{"formula": "Ta₃Ru", "sg": "Pm3̄n", "case": "substitutional Fe on the Ru site, 1 out of 8", "xc": "hybrid DFT (HSE06)", "energy of substitution [eV]": 2.77}
{"formula": "AlSiP", "sg": "P3m1", "case": "substitutional Ga on the Al site (next to 3 P and 1 Si), 1 out of 18", "xc": "DFT (LDA)", "remark": "doubtful: it includes the strain energy of another functional's geometry", "energy of substitution [eV]": 0.28}
{"formula": "RuIr2NiAl4", "sg": "P4mm", "case": "Ag substituting for Ir (14-fold site), 1 in 8", "xc": "hybrid DFT (HSE06)", "energy of substitution [eV]": 2.97}
{"formula": "LiNbO3-type zinc metagermanate", "sg": "R3c", "case": "substitutional Nb on the Ge site, 1 out of 8", "xc": "hybrid DFT (HSE06)", "remark": "doubtful: it includes the strain energy of another functional's geometry", "energy of substitution [eV]": -2.23}
{"formula": "YScInN₃", "sg": "Pmmn", "case": "substitutional Ge on the In site, 1 out of 8", "xc": "hybrid DFT (HSE06)", "remark": "doubtful: it includes the strain energy of another functional's geometry", "energy of substitution [eV]": 1.81}
{"formula": "CaPd₆As₄", "sg": "P6̄m2", "case": "substitutional Zn on the As site (9-fold site), 1 out of 12", "xc": "optB88-vdW", "remark": "doubtful: it includes the strain energy of another functional's geometry", "energy of substitution [eV]": -0.88}
{"formula": "IrAl₆Si₂", "sg": "P31m", "case": "substitutional Ag on the Ir site, 1 out of 6", "xc": "DFT (LDA)", "remark": "doubtful: it includes the strain energy of another functional's geometry", "energy of substitution [eV]": 2.90}
{"formula": "Ca₂NiWO₆", "sg": "P2₁/c", "case": "substitutional Pt on the Ni site, 1 out of 4", "xc": "optPBE-vdW", "remark": "doubtful: it includes the strain energy of another functional's geometry", "energy of substitution [eV]": 2.74}
{"formula": "Ge₁₀Si₅C", "sg": "Pm", "case": "substitutional Al on the Ge site (site 3 of 10), 1 out of 20", "xc": "hybrid DFT (HSE06)", "energy of substitution [eV]": 0.01}
{"formula": "Cu2InFeSe4", "sg": "I-42m", "case": "Ag substituting for Cu, 1 in 8", "xc": "DFT-PBEsol", "energy of substitution [eV]": 0.30}
{"formula": "Pd₂Au₇", "sg": "P3̄1m", "case": "substitutional In on the Au site (next to 6 Au and 6 Pd), 1 out of 21", "xc": "TM", "remark": "doubtful: it includes the strain energy of another functional's geometry", "energy of substitution [eV]": -1.21}
{"formula": "A15 Nb3Si", "sg": "Pm-3n", "case": "Pd substituting for Nb, 1 in 24", "xc": "DFT-PBEsol", "energy of substitution [eV]": -0.66}
{"formula": "Cs₂SnBr₂Cl₄", "sg": "I4/mmm", "case": "substitutional Te on the Br site, 1 out of 8", "xc": "DFT (r2SCAN)", "energy of substitution [eV]": 2.76}
{"formula": "TiMoAlN", "sg": "P6₃mc", "case": "substitutional W on the Mo site, 1 out of 8", "xc": "PET-OMAD-S (machine-learned potential)", "energy of substitution [eV]": 0.42}
{"formula": "HfTaC2", "sg": "P3m1", "case": "Mn substituting for Hf (site 1 of 3), 1 in 9", "xc": "PET-OMat-S (machine-learned potential)", "energy of substitution [eV]": 3.59}
{"formula": "Cu2ZnSnS4", "sg": "I-4", "case": "Ni substituting for Zn, 1 in 4", "xc": "DFT (r2SCAN)", "energy of substitution [eV]": 1.21}
{"formula": "Ca2Ag4ZnAl3", "sg": "P-4m2", "case": "Li substituting for Ag (site 3 of 3), 1 in 16", "xc": "DFT (r2SCAN)", "remark": "doubtful: the cells may differ in a second way, such as a distortion that only some of them made, so their differences needn't come from the stated change", "energy of substitution [eV]": 0.53}
{"formula": "Mg4CuGa", "sg": "I422", "case": "Ag substituting for Mg, 1 in 16", "xc": "DFT (r2SCAN)", "remark": "doubtful", "energy of substitution [eV]": 0.12}
{"formula": "MgLa₂CoC", "sg": "P4/mmm", "case": "substitutional Si on the C site, 1 out of 6", "xc": "BEEF-vdW", "remark": "doubtful: it includes the strain energy of another functional's geometry", "energy of substitution [eV]": 0.17}
{"formula": "Cd₄STe₃", "sg": "Pmm2", "case": "substitutional Ga on the Cd site (next to 4 Te), 1 out of 16", "xc": "r²SCAN+D3(BJ)", "remark": "doubtful", "energy of substitution [eV]": 1.08}
{"formula": "HfS3", "sg": "P21/m", "case": "La substituting for Hf, 1 in 8", "xc": "PET-OMat-S+D3(BJ) (machine-learned potential)", "energy of substitution [eV]": 0.14}
{"formula": "Cs2PbCrCl6", "sg": "I4/m", "case": "Au substituting for Pb, 1 in 4", "xc": "DFT-PBEsol", "energy of substitution [eV]": 1.65}
{"formula": "MgTl₂SnS₄", "sg": "I4̄2m", "case": "substitutional Ge on the Sn site, 1 out of 4", "xc": "r²SCAN+rVV10", "remark": "doubtful: it includes the strain energy of another functional's geometry", "energy of substitution [eV]": 0.10}
{"formula": "RuAl₂", "sg": "Fddd", "case": "substitutional Hf on the Al site, 1 out of 16", "xc": "r²SCAN+D3(BJ)", "energy of substitution [eV]": 1.69}